Calculated properties

r2SCAN predicts that DyAu2Al2 (space group P4/nmm) has a spectral reflectance R(λ) at 450 nm of 47 %, a spectral reflectance R(λ) at 550 nm of 47 %, a spectral reflectance R(λ) at 633 nm of 58 % and a spectral reflectance R(λ) at 650 nm of 60 %.
r2SCAN predicts that tetragonal Pd6 Sb1 Te2 (space group I4mm, tetragonal) has a spectral reflectance R(λ) at 450 nm of 46 %, a spectral reflectance R(λ) at 550 nm of 57 %, a spectral reflectance R(λ) at 633 nm of 63 % and a spectral reflectance R(λ) at 650 nm of 62 %.
r2SCAN predicts that orthorhombic Al1 La1 Mg1 Ni1 (space group Amm2, orthorhombic) has a spectral reflectance R(λ) at 450 nm of 58 %, a spectral reflectance R(λ) at 550 nm of 58 %, a spectral reflectance R(λ) at 633 nm of 57 % and a spectral reflectance R(λ) at 650 nm of 57 %.
r2SCAN predicts that cubic Ag1 In2 Na3 (space group Fd-3m, cubic) has a spectral reflectance R(λ) at 450 nm of 60 %, a spectral reflectance R(λ) at 550 nm of 56 %, a spectral reflectance R(λ) at 633 nm of 67 % and a spectral reflectance R(λ) at 650 nm of 68 %.
r2SCAN gives Y6GeAs2Se3 (space group C2/m) a spectral reflectance R(λ) at 450 nm of 29 %, a spectral reflectance R(λ) at 550 nm of 27 %, a spectral reflectance R(λ) at 633 nm of 28 % and a spectral reflectance R(λ) at 650 nm of 27 %.
r2SCAN predicts that tetragonal Al2 B1 Fe2 La1 (space group P4/mmm, tetragonal) has a spectral reflectance R(λ) at 450 nm of 44 %, a spectral reflectance R(λ) at 550 nm of 46 %, a spectral reflectance R(λ) at 633 nm of 45 % and a spectral reflectance R(λ) at 650 nm of 45 %.
r2SCAN gives tetragonal Au1 Fe2 Pt3 (space group P4/mmm, tetragonal) a spectral reflectance R(λ) at 450 nm of 61 %, a spectral reflectance R(λ) at 550 nm of 63 %, a spectral reflectance R(λ) at 633 nm of 63 % and a spectral reflectance R(λ) at 650 nm of 63 %.
r2SCAN gives tetragonal Mo1 Pt14 Zn1 (space group P4/mmm, tetragonal) a spectral reflectance R(λ) at 450 nm of 72 %, a spectral reflectance R(λ) at 550 nm of 75 %, a spectral reflectance R(λ) at 633 nm of 76 % and a spectral reflectance R(λ) at 650 nm of 76 %.